DFT results

r2SCAN+rVV10 predicts that Mg-site Pd (Pd_Mg) in chalcopyrite MgGeP₂ (substituted fraction x = 1/8) (remark: doubtful: it includes the strain energy of another functional's geometry) has a substitution energy of 1.5 eV.
PET-OMAD-S (machine-learned potential) gives Al-site B (B_Al) in chalcopyrite CuAlSe₂ (substituted fraction x = 1/8) a substitution energy of 2.1 eV.
MACE-MPA-0 (machine-learned potential) predicts that O-site As (As_O) (site 4 of 5) in Bi₂Se₃O₁₀ (space group C2/c) (substituted fraction x = 1/20) has a substitution energy of 3.3 eV.
r2SCAN+D3(BJ) gives Sr substituting for Ta (site 1 of 2) in 6R-TaSe2 (space group R3m) (1 in 8) a substitution energy of 0.6 eV.
DFT-r2SCAN gives Sn-site Ge (Ge_Sn) in ScPt₉Sn₂ (space group P4/mmm) (substituted fraction x = 1/4) a substitution energy of 0.7 eV.
SevenNet-0 (machine-learned potential) gives a substitutional Mg dopant (Mg_Al) in Al (space group I4/mmm) (substituted fraction x = 1/36) a substitution energy of 0.1 eV.
DFT-PBEsol predicts that Sn-site Ca (Ca_Sn) in Cu₃Sn (space group P6₃/mmc) (substituted fraction x = 1/6) (remark: doubtful) has a substitution energy of 0.4 eV.
PET-OMAD-S (machine-learned potential) predicts that Te-site As (As_Te) (3-fold site) in AgTe₃I (space group Pmna) (substituted fraction x = 1/24) has a substitution energy of 0.3 eV.